Simulation summary

1. (01-12) facet of InF₃, top In atom (originally bonded to 6 F) carrying 2 PEt3, simulation cell with a 1.17 nm² cross-section parallel to the surface: r2SCAN+rVV10 (remark: a state may be metastable; crowded by its periodic images) net Bader charge on the In atom 1.77 e, total ligand charge by Bader partitioning 0.75 e, outward atomic displacement of In 3.06 angstrom, shortest bond length between the In atom and the surface 2.12 angstrom, no. of In-surface bonds left 3